When Ag<sub>2</sub>Pt<sub>2</sub>Ti<sub>2</sub>O<sub>9</sub> [P-3c1] is calculated with r²SCAN, the ΔH<sub>f</sub> is -1.56 eV per atom.
We ran r²SCAN on Co<sub>3</sub>Ir [P2<sub>1</sub>/m] and found that its ΔH<sub>f</sub> is 0.04 eV per atom.
When ScCo2Al [Fm-3m] is calculated with r²SCAN, the ΔH<sub>f</sub> is -0.42 eV per atom.
When K<sub>3</sub>TiS<sub>3</sub> [Cmce] is calculated with r²SCAN, the ΔH<sub>f</sub> is -1.51 eV per atom.
When Hf<sub>4</sub>TiTe<sub>4</sub> [I4/m] is calculated with r²SCAN, the ΔH<sub>f</sub> is -0.72 eV per atom.
We ran r²SCAN on CuTa23N12 [Pm] (no spin) and found that its ΔH<sub>f</sub> is -0.96 eV per atom.
When YGe [Pnma] is calculated with GGA-PBEsol, the ΔH<sub>f</sub> is -0.97 eV per atom.
When KSc<sub>24</sub>B<sub>12</sub>Sb<sub>6</sub>N<sub>15</sub> [P-31m] is calculated with GGA-PBEsol, the ΔH<sub>f</sub> is -1.44 eV per atom.